Simulation summary

| crystal | system | method | remark | l = 0 component of the spin population in the atom's PAW augmentation sphere [electrons] | atomic p spin population (PAW sphere) [electrons] |
|---|---|---|---|---|---|
| amorphous InGaZnO4 (cooled at 3 K/ps) | O atom (neighbours Ga at 1.87 Å (which has 4 O), Ga at 1.98 Å (5 O), In at 2.16 Å (5 O); 2.53 Å from the defect) at interstitial H (charge 0; as H on metal; nearest metals In at 2.0 Å, Ga at 2.1 Å, Ga at 2.7 Å, Ga at 2.7 Å and In at 2.8 Å) | r2SCAN | a learned potential made the glass; the structure isn't a minimum in HSE06; this form is never the stable one in HSE06 | 0.002 | 0.078 |